Computed values

Q: What does DD-RSH-CAM with spin-orbit coupling give for CuAl5Se8 [F-43m]?
A: The calculated excess of the least direct gap over the band gap by DD-RSH-CAM is 0.00 eV.

Task: estimate the r2SCAN meta-GGA result for the (20-1) surface of Ga4NbO8 [C2/m] (remark: with the H2O split).
Answer: adsorption energy of H2O on a metal or metalloid ion -1.51 eV and adsorption energy of H2O on a metal or metalloid ion less that of NH3 0.08 eV

Task: estimate the r2SCAN+rVV10 result for the (010) surface of RbPrCdTe3 [Cmcm] (remark: 4f levels left out).
Answer: semilocal electron affinity 1.84 eV and semilocal ionisation energy 3.56 eV

Task: estimate the r2SCAN, against HSE06's band edges result for a magnesium interstitial defect (Mgᵢ) in Ag1 Cu2 Sb1 Se4 [I-42m, no. 121].
Answer: defect's deepest level, from the nearer band edge 0.06 eV

Q: What does r2SCAN meta-GGA give for a native oxygen interstitial (Oᵢ) in Ba2 Ga2 O5 [Pbca, no. 61]?
A: The binding energy of one added O atom is -0.78 eV, the volume that one added O atom takes up is 14.5 Å³ and the change of the cell's net moment with one O atom added is 0.00 μB.

Task: estimate the r2SCAN meta-GGA result for Ba3BiO6 [P21/c] (remark: the magnetic order is undecided).
Answer: largest atomic moment 0.22 μB, magnetisation 0.06 T, size of the spin polarisation at Fermi level 100 % and lead of parallel spins over the best other order 3 meV per magnetic atom

Task: estimate the r2SCAN meta-GGA result for a neutral oxygen vacancy (V_O) in Lu1 O6 Ta1 Ti1 [Pna2₁, no. 33].
Answer: change of the net moment by a vacancy 0.00 μB

Q: What does HSE06 hybrid DFT give for Au1 C16 Si15 [I-43m, no. 217]?
A: The calculated band gap is 1.04 eV.

Q: What does HSE06 hybrid DFT give for Hf1 O6 V2 [Pbcn, no. 60]?
A: The calculated least direct gap is 2.21 eV, the density is 6.84 g/cm³ and the energy above competing phases is 30 meV/atom.

Task: estimate the r2SCAN meta-GGA result for the (112) facet of koutekite (Cu₅As₂).
Answer: work function 4.83 eV

Q: What does HSE06, as a correction to r2SCAN+rVV10 give for Na1 Si1 (100) [C2/c, no. 15]?
A: The ionisation energy by HSE06 is 3.35 eV and the electron affinity by HSE06 is 1.72 eV.

Task: estimate the r2SCAN meta-GGA result for Ca2 Hf7 O16 [R-3, no. 148].
Answer: energy of formation -3.74 eV per atom

Task: estimate the HSE06 hybrid DFT result for P2 Pd1 [C2/c, no. 15].
Answer: calculated band gap 1.00 eV
Measurements on it find a band gap of 0.65 eV.

Task: estimate the r2SCAN+U+rVV10 result for Mg1 Mn1 O6 Ti2 (11-20) [R3, no. 146] (remark: a learned potential puts a cut that couldn't be used 0.30 J/m² lower).
Answer: semilocal electron affinity 3.59 eV and semilocal ionisation energy 6.14 eV

Task: estimate the r2SCAN meta-GGA result for ordered Ba₀.₂₅Sr₀.₇₅TiO₃ [P4/mmm, no. 123].
Answer: density 5.36 g/cm³, energy above competing phases 4 meV/atom and cohesive energy 6.44 eV/atom

Q: What does r2SCAN meta-GGA give for Cu2FeSiSe4 [I-42m]?
A: The bulk modulus is 72 GPa.

Q: What does r2SCANh give for Al35 As18 P18 V1 [Pm, no. 6]?
A: The volume is 21.6 Å³ per atom.

Q: What does G0W0@r2SCAN give for MgHgSeS [R3m] (start: r²SCAN)?
A: The least direct gap by G0W0 from r2SCAN is 1.48 eV and the excess of the least direct gap over the band gap by G0W0 from r2SCAN is 0.00 eV.

Task: estimate the HSE06 with spin-orbit coupling where it matters, at 300 K result for Au1 Ba2 O4 Sc1 [P4/mmm, no. 123].
Answer: density-of-states mass of the electrons in HSE06 2.08 mₑ

Task: estimate the DD-RSH-CAM with spin-orbit coupling result for ordered AgGa₀.₅Al₀.₅Se₂ [I-4, no. 82].
Answer: calculated excess of the least direct gap over the band gap by DD-RSH-CAM 0.00 eV

Task: estimate the DD-r2SCANH with spin-orbit coupling result for ZnBeTe2 [I-42d].
Answer: calculated band gap 2.74 eV

Q: What does r2SCAN meta-GGA give for SnSbTe2 [R-3m] (no spin)?
A: The energy of formation is -0.12 eV per atom.

Task: estimate the HSE06, as a correction to r2SCAN+rVV10 result for the (110) surface of MgTe [F-43m].
Answer: ionisation energy by HSE06 6.37 eV and electron affinity by HSE06 3.03 eV

Task: estimate the r2SCAN+rVV10 result for ordered Sn₀.₅Ge₀.₅O₂ [Cmmm, no. 65].
Answer: density 6.67 g/cm³, energy above competing phases 50 meV/atom and cohesive energy 5.03 eV/atom

Q: What does the study of adsorption in HSE06 (starting from r2SCAN+rVV10's structures) give for In1 Sc1 Se2 (10-14) [R-3m, no. 166] (slab: large)?
A: The adsorption energy of H by HSE06 is 1.20 eV.

Task: estimate the evGW0 result for ordered Ba₀.₅Ca₀.₅O₂ [P4/mmm, no. 123].
Answer: calculated band gap 5.79 eV

Task: estimate the r2SCAN+rVV10 result for Ba3 Bi4 Pd4 [Immm, no. 71].
Answer: energy of formation -0.77 eV per atom

Task: estimate the r2SCAN+D4 result for As1 Te1 (0001) [P-3m1, no. 164].
Answer: surface energy 0.15 J/m²

Q: What does r2SCAN meta-GGA give for Li3AlSiO5 [Pna21]?
A: The energy of formation is -2.84 eV per atom.

Q: What does r2SCAN meta-GGA give for Ti₃SnC₂ MAX phase [P6₃/mmc, no. 194]?
A: The net moment is 0.00 μB per atom.

Task: estimate the HSEsol result for Cr7 Ho8 N1 O32 [I222, no. 23].
Answer: energy of formation -2.54 eV per atom

Q: What does MS2 give for ordered Hf₀.₅Ti₀.₅Pd₃ [P6₃/mmc, no. 194]?
A: The volume is 15.0 Å³ per atom.